First-principles data

With r2SCAN+rVV10, we obtain for the reaction Nb-O + CH3OH → Nb-OCH3 + H-O of one molecule with one Nb-O bond in amorphous phase of Nb2O5 (at one 2.05 Å bond picked as typical, with the attacked Nb bonded to 7 O, and the leaving O to 2 Nb at an angle of 110° to the bond) (remark: a learned potential made the glass; the attacked bond doesn't fully break) a calculated transition-state band gap at Γ of 3.03 eV and a calculated cell bandgap at the Γ point after the reaction of 2.77 eV. Calculations on the band of the antisymmetric C-H stretch of CH3 bonded to N (the highest in wavenumber of 3 such; 2 modes per cell) at the reacting site after the step SiMe2(NMe2)2 → SiMe2(NMe2)* + NMe2* on bare monoclinic HfO2 (-111) slab (1.3 nm² cell) with PBEsol (remark: such values missed their lab check in r2SCAN+rVV10; the product may have lower forms) yield an intensity-weighted average harmonic wavenumber of 3051 cm-1. Calculations on titanium at the hafnium position complexed with magnesium at the hafnium position in HfZrO4 in Pc, #7 (polar orthorhombic phase, Hf and Zr in alternate (001) planes, charge -1, spin 1/2, about C1 symmetry, nucleus: Ti with 7 O at 1.78 to 2.57 Å, part of the defect, 3.8 Å from the atom with the most spin) with r2SCAN on HSE06 geometries (remark: this charge is never the stable one) yield a N↑ − N↓ in the atom's Voronoi cell of -0.001 electrons. With HSE06, we obtain for the oxygen vacancy complexed with aluminum at the titanium position in antiferrodistortive SrTiO3 (charge +2, spin 1/2, on the O site with 4 Sr and 2 Ti at a mean 2.49 Å, about C1 symmetry, nucleus: O with 1 Al at 1.85 Å, 1 Ti at 2.28 Å and 4 Sr at 2.70 to 2.93 Å, with the most spin, mean of 2 alike) (remark: some of the distortion may be the host's own) a Fermi contact hyperfine coupling a_iso of ¹⁷O of -49.8 MHz, an anisotropic ¹⁷O hyperfine coupling constant b (A∥ = a + 2b) of -75.4 MHz, a ¹⁷O quadrupole coupling constant of -7.58 MHz, an EFG asymmetry parameter η of 0.29, a N↑ − N↓ in the atom's Voronoi cell of 0.475 electrons and an integrated s spin density inside the atomic PAW sphere of 0.010 electrons. With r²SCAN, we obtain for a Ga dangling bond (backed by three N) with the Ga replaced by Mg, near the interface of Si3N4 on the polar faces of Al0.25Ga0.75N (0.6 Å into the Al0.25Ga0.75N from interface 1, the metal face, (0001), of Al0.25Ga0.75N against Si3N4) (remark: one site in one model; one charge is only metastable; the same calculation in HSE06 missed its lab check) a 0/-1 trap level above the Al0.25Ga0.75N valence band edge of 2.98 eV. With a collision-limit estimate on CCSD(T)//PBE0-D3(BJ) with Lindemann falloff, we obtain for the gas-phase reaction CH3C(CH2)CH3 → CH3C(CH2)CH2 + H (remark: not checked against measurements) a log10 of the upper limit to the rate constant in s⁻¹ at 300 °C in 100 Pa of N2 of -16.8. Calculations on nitrogen at the oxygen position complexed with lithium at the zinc position in monoclinic InGaZnO4 in P2/m, #10 (with its cations ordered, on the O site with 2 Ga + 2 Zn neighbours at a mean 2.03 Å, net spin 2 μB at charge +2 and 1 μB at charge +1, in a metastable form at charge +1) with r²SCAN (remark: one charge is never the lowest (negative U)) yield an offset ΔQ of the potential energy curve minima for charge states +2 and +1 of 4.61 amu^½ Å and a largest atomic displacement between the +2 and +1 charge states of 0.47 Å. Calculations on the band of the Hf-O stretch of O bonded to Hf (one mode per cell) at the reacting site after the step O-HfCl3* + O → O-HfOCl2* + Cl (earlier: HfCl4 binds at O-H and loses Cl as HCl) on low-cristobalite SiO2(101) (single-silanol coverage: 4.9 nm⁻²) (1.6 nm² cell) with rev-vdW-DF2 (remark: the product may have lower forms) yield a ⟨d⟩ of the stretching bonds of 1.953 Å. Calculations on a Ga atom (bonded to 4 O; 3.85 Å from the defect) at an O vacancy holding two H (charge +2; as one H on metal and a hydroxyl; the missing O was bonded to 2 Ga and 1 Zn; nearest metals Ga at 1.7 Å, Ga at 1.9 Å, Zn at 2.3 Å, Zn at 2.7 Å and Ga at 3.4 Å) in amorphous Ga-Zn mixed oxide with a molar Ga-to-Zn ratio of 1:1 with r²SCAN (remark: such values missed their lab check; a learned potential made the glass; the sign means little, as η is near 1) yield a ⁷¹Ga quadrupole coupling C_Q (eQV_zz/h) of -22.2 MHz and an EFG asymmetry parameter η of 0.97. Calculations on an ordered monolayer of the thiol C11H24OS (R-SH → RS* + ½ H2, R = 11-hydroxyundecyl) on clean Ni(111) single-crystal surface with optB88-vdW on rev-vdW-DF2 geometries (remark: not checked against measurements; a small difference, which magnifies errors) yield an energy change per molecule added on taking the packing density from 3.85 to 4.81 per nm² (negative if energy is released) of -2.8 eV and an energy change per molecule added on taking the packing density from 4.81 to 5.50 per nm² (negative if energy is released) of -3.2 eV. Calculations on niobium at the silicon position in zinc-blende SiGe (an ordered alloy, in its lowest form at each charge) with HSE06 (remark: not checked against measurements) yield a lowest principal elastic dipole moment at charge +1 and EF = Ev (positive sign: defect expands the lattice) of -9.4 eV, a P2 (principal elastic dipole components ordered P1 ≤ P2 ≤ P3, positive = expansive), q = +1, EF = E_VBM of 5.9 eV and a maximum principal elastic dipole, charge +1, EF − E_VBM = 0 (positive for expansion) of 5.9 eV. Calculations on a Zn atom (bonded to 4 O at 1.91 to 2.05 Å) in amorphous Ga-Zn mixed oxide with a molar Ga-to-Zn ratio of 2:1 (defect-free, quenched sample 8) with LAK on r2SCAN geometries (remark: such values missed their lab check; a learned potential made the glass; the sign means little, as η is near 1) yield a QCC C_Q for Zn-67 of -20.1 MHz. Calculations on C on O's site with added H near the interface of amorphous SiO2 on amorphous InGaZnO4 (4.0 Å into the amorphous InGaZnO4 from interface 1) with HSE06 (remark: one site in one model; its depth differs with its charge) yield a total spin moment in charge state +4 of 1 μ_B and a maximum Hirshfeld spin moment on a single atom (In), charge state +4 of 0.40 μ_B. Calculations on palladium at the indium position in cubic InAl3P4 in P-43m, #215 (an ordered alloy) with HSE06 yield a closest palladium–phosphorus distance, charge state -2 of 2.38 Å and an off-center distance of the Pd dopant, charge state -2 of 0.01 Å. Calculations on an In atom (bonded to 5 O at 2.07 to 2.25 Å) in amorphous In-Ga-Zn-O (In:Ga:Zn = 2:1:1) (defect-free, quenched sample 8) with LAK on r2SCAN geometries (remark: such values missed their lab check, which had only other elements; a learned potential made the glass) yield a QCC C_Q for In-115 of 127 MHz. Calculations on gaseous TiCp(NMe2) (name: (cyclopentadienyl)(dimethylamido)titanium) with binary-encounter-Bethe (BEB) theory on G0W0 levels//ωB97X-D3(BJ) (remark: not checked against measurements) yield a peak electron-impact TICS of 26.1 Å² and an electron energy at the peak of the ionisation cross section of 72 eV.